When monoclinic PdSnI4 [C2/c] is calculated with r2SCAN+rVV10, the formation energy is -0.37 eV/atom. We ran DFT-r2SCAN on tetragonal Ca2Rh3IrGa4 [P-4m2] and found that its states at Fermi level with spin-orbit coupling is 0.34 per eV per atom. When neptunium-237 Mössbauer spectra of orthorhombic NpSi [Pnma] is calculated with DFT-r2SCAN, the isomer shift against NpAl2 (Np) is 9 mm/s. When trigonal Mg2Al2Po5 [P-3m1] is calculated with DFT-HSE06, the computed least direct gap is 0.27 eV and the computed band gap with spin-orbit coupling is 0.00 eV. We ran DFT-r2SCAN on Nb2GaAl [P21/m] and found that its absorption of a small sphere in water (400 to 700 nm) is 13 μm²/μm³ and its absorption of a small sphere in water (700 to 1350 nm) is 4.9 μm²/μm³. When monoclinic Y5CuW8O32 [C2] is calculated with r2SCAN shifted to the HSE06 gap, the computed onset above band gap is 0.37 eV, the onset of direct absorption at 10 per μm is 2.89 eV, the direct absorption at 589 nm is 0.42 per μm and the efficiency of an ideal solar cell 0.5 μm thick by direct absorption is 15.7 %. When tetragonal Tl2CuCdCl6 [I4/m] is calculated with r2SCAN+U+rVV10, the nearest neighbours (Cu–Cl) is 2.29 Å, the nearest neighbours (Cd–Cl) is 2.53 Å and the nearest neighbours (Tl–Cl) is 3.26 Å. When orthorhombic Ag7S2BrCl2 [Imm2] is calculated with r2SCAN shifted to the HSE06 gap, the refractive index at 589 nm (along a) is 2.42, the refractive index at 589 nm (along b) is 2.46 and the refractive index at 589 nm (along c) is 2.51. When Fr2NaAlP2 [Ibam] is calculated with r2SCAN + SOC, the r2SCAN gap with the coupling is 1.75 eV. We ran r2SCAN+U on KLiPuBr6 [P-31c] and found that its site moments (Pu) is 4.03 μB and its site moments (Br) is -0.04 μB. When Fr3Co2F7 [I4/mmm] is calculated with r2SCAN+U, the formation energy is -2.62 eV/atom. When KBaI3 [Cmcm] is calculated with r2SCAN+rVV10, the quadrupole coupling size (Ba) is 8.92 MHz and the highest NQR line (Ba) is 4.88 MHz. We ran DFT-r2SCAN on hexagonal Zr2PTe [P63/mmc] and found that its permittivity at 633 nm (ε1) is 1.9 and its permittivity at 633 nm (ε2) is 10. We ran r2SCAN shifted to the HSE06 gap + SOC on monoclinic C2H5IN6PbS [P21/c] and found that its refractive index at long wavelengths is 2.05, its electronic permittivity is 4.20, its refractive index at 589 nm is 2.15, its birefringence at long wavelengths is 0.090, its birefringence at 589 nm is 0.144 and its Abbe number is 14. When monoclinic Mo2Ni3Pt4 [C2/m] is calculated with DFT-r2SCAN, the colour CIELAB (L*) is 86, the colour CIELAB (a*) is -2, the colour CIELAB (b*) is -2 and the colour CIELAB (C*) is 2. When Cs2CoBr4Cl2 [Immm] is calculated with r2SCAN+U+rVV10, the electrons per atom (filled shells, Cs 5p) is 6.0, the band centre from the Fermi level (filled shells, Cs 5p) is -6.41 eV, the electrons per atom (filled shells, Co 3d) is 7.2, the band centre from the Fermi level (filled shells, Co 3d) is -3.67 eV, the electrons per atom (filled shells, Br 4p) is 5.4 and the band centre from the Fermi level (filled shells, Br 4p) is -1.50 eV. We ran r2SCAN + SOC on monoclinic C14H10Cu2N6O [Pc] and found that its r2SCAN gap with the coupling is 1.07 eV. When cubic La6CBi2 [Fm-3m] is calculated with r2SCAN+rVV10, the wavelength (dip in reflectance) is 540 nm and the reflectance (dip in reflectance) is 28 %. When VMoPd3 [C2/m] is calculated with DFT-r2SCAN, the plasma frequency is 2.60 eV, the rms Fermi velocity is 2.17 ×10⁵ m/s, the resistivity times mean free path is 17.6 ×10⁻¹⁶ Ω m², the lowest plasma frequency is 2.18 eV, the highest plasma frequency is 3.27 eV and the resistivity times mean free path along best axis is 12.1 ×10⁻¹⁶ Ω m². We ran DFT-r2SCAN on rocksalt PaAs (remark: metallic, and in good metals electrons carry most of the heat) and found that its electronic thermal conductivity by Wiedemann Franz at 300 K (PBEsol + spin-orbit coupling) is 53 W/(m K), its bulk over shear modulus is 1.93, its longitudinal sound speed is 4.45 km/s, its transverse sound speed is 2.46 km/s, its mean sound speed is 2.74 km/s, its Debye temperature is 283 K and its minimum lattice thermal conductivity is 0.62 W/(m K). We ran DFT-r2SCAN on tetragonal Mg4RhPt3 [P4/mmm] and found that its absorption of a small sphere in water (400 to 700 nm) is 22 μm²/μm³ and its absorption of a small sphere in water (700 to 1350 nm) is 3.5 μm²/μm³. We ran r2SCAN+rVV10 on orthorhombic TlF [Pbcm] and found that its bulk modulus is 23 GPa. In experiments on TlF (Pbcm), the bulk modulus is 19.1 GPa. We ran DFT-r2SCAN on monoclinic PtZn2Ga [C2/m] and found that its absorption of a small sphere in water (400 to 700 nm) is 13 μm²/μm³ and its absorption of a small sphere in water (700 to 1350 nm) is 6.4 μm²/μm³. We ran r2SCAN+rVV10 shifted to the HSE06 gap on rhombohedral Cs2Re2S5 [R-3c] and found that its computed onset above band gap is 0.11 eV, its onset of direct absorption at 10 per μm is 2.58 eV, its direct absorption at 589 nm is 0.88 per μm and its efficiency of an ideal solar cell 0.5 μm thick by direct absorption is 19.4 %.